Calculated properties

crystal, space group, method, absorptive part of the interband relative permittivity at 0.5 eV, absorptive part of the interband relative permittivity at 0.75 eV, absorptive part of the interband relative permittivity at 1 eV, absorptive part of the interband relative permittivity at 1.25 eV, absorptive part of the interband relative permittivity at 1.5 eV, absorptive part of the interband relative permittivity at 2 eV
Cu2NbTiGe4, "P4mm, No. 99", DFT-r2SCAN, 26, 32, 28, 29, 37, 26
SrCuGa2Si, Imm2, DFT-r2SCAN, 29, 28, 18, 15, 17, 17
Al2ZnPt3, "P4/mmm, No. 123", DFT-r2SCAN, 38, 19, 15, 12, 9.2, 8.5
ScCuZn, P-62m, DFT-r2SCAN, 94, 43, 24, 18, 14, 19